Simulation summary

Formula & Space group & Functional & BSE energy of the first d-d exciton [eV] \\
\hline
MgV$_2$O$_5$ & Cmcm, No. 63 & the spin-polarised Bethe-Salpeter equation (on G0W0's levels from HSE06) & 1.37 \\